Simulation summary

r²SCAN+rVV10//rev-vdW-DF2 gives the transfer of one oxygen atom from HCOOH* to the surface, leaving CHOH*, on Rh(211) initially covered with 1.7 EtCp groups/nm² (1.78 nm² cell) (remark: the same calculation in rev-vdW-DF2 missed its lab check on clean surfaces' barriers; any barrier to entering the layer is left out; the slab's lower magnetic state isn't used) an ETS relative to the gas-phase reactant of -0.32 eV.

r²SCAN+rVV10//rev-vdW-DF2 predicts that the reaction (CH3)3CNH2* → CH3C(CH2)(CH3)NH2* + H* on Ru(0001) precovered with 1.3 hfac per nm² (1.59 nm² cell, hfac: hexafluoroacetylacetonate) (remark: the same calculation in rev-vdW-DF2 missed its lab check on clean surfaces' barriers; any barrier to entering the layer is left out) has an ETS relative to the gas-phase reactant of -1.78 eV.

RPBE//rev-vdW-DF2 predicts that the reaction Ir(EtCp)(chd)* → Ir(cyclo[CH2CHCHCHCHCH])(EtCp)* + H* on Ir(111) precovered with 3.7 NH per nm² (1.61 nm² cell, chd: 1,3-cyclohexadiene) (remark: the layer has a lower arrangement that the search missed; the search may have missed a lower arrangement of the layer; any barrier to entering the layer is left out) has an ETS relative to the gas-phase reactant of 1.54 eV.

rev-vdW-DF2 gives CH₃OH* decomposition into CH₃* and OH* on the Mo(321) surface carrying 1.8 acac groups per nm² (1.67 nm² cell, acac: acetylacetonate) (remark: this method missed its lab check on clean surfaces' barriers; the layer has a lower arrangement that the search missed; the program warned about an electronic state; any barrier to entering the layer is left out) an ETS relative to the gas-phase reactant of -0.24 eV.

RPBE//rev-vdW-DF2 predicts that the decomposition of Si₃H₈* to SiH₃SiHSiH₃* + H* over silicon-terminated Mo₃Si(110) with preadsorbed bromine (7.4 atoms/nm²) (1.35 nm² cell) (remark: the saddle has no imaginary mode on a rigid slab) has an ETS relative to the gas-phase reactant of 2.52 eV.

rev-vdW-DF2 predicts that SiH₃CH₃* splitting into CH₃* and SiH₃* on the (112) facet of tetragonal WSi₂, Si-terminated, with 6.4 Br per nm² preadsorbed (1.24 nm² cell) (remark: this method missed its lab check on clean surfaces' barriers; the layer has a lower arrangement that the search missed; the surface itself rearranges; the layer rearranges into a higher form than its reference, and a lower one may exist; only an estimate, as no saddle converged) has an ETS relative to the gas-phase reactant of 2.15 eV and a transition-state energy relative to that on the clean surface, both referenced to the gas phase of 1.25 eV.

rev-vdW-DF2 gives Si₂Cl₆* → 2 SiCl₃* over Ta-covered, Si-terminated TaSi₂(101̄2) at an Ta density of 17.7 nm⁻² (1.53 nm² cell) (remark: this method missed its lab check on clean surfaces' barriers; the layer has a lower arrangement that the search missed; only an estimate, as no saddle converged; a reactant or product has no intact minimum) an ETS relative to the gas-phase reactant of -1.68 eV.